compound & symmetry & functional & remark & net magnetization [Bohr magnetons per atom] \\
\hline
Y$_2$MgCBr$_4$ & P-3m1 & r²SCAN+rVV10 & - & 0.00 \\
Li$_2$ScCd & Fm-3m & DFT-r2SCAN & - & 0.00 \\
DyPt2Ga3 & P6/mmm & DFT-r2SCAN & 4f moments left out & 0.00 \\
Zr$_4$PSBr$_4$ & Pm & DFT (LDA) & - & 0.00 \\
Rb3PbF7 & Cm & r²SCAN+rVV10 & - & 0.00 \\
BiPoI & R-3m & r²SCAN+rVV10 & - & 0.00 \\
LaThN$_2$Br & P3m1 & DFT-r2SCAN & - & 0.00 \\
BiHg4Se2Cl5 & P21/c & r²SCAN+rVV10 & - & 0.00 \\
NaSb(CO$_3$)$_2$ & R-3 & DFT-r2SCAN & - & 0.00 \\
W$_2$Re$_5$SiB$_2$ & P4/mbm & DFT-r2SCAN & - & 0.00 \\
PtCu$_2$Be$_3$ & R-3m & DFT-r2SCAN & - & 0.00 \\
Cs$_2$GaSbCl$_6$ & Fm-3m & r²SCAN+rVV10 & - & 0.00 \\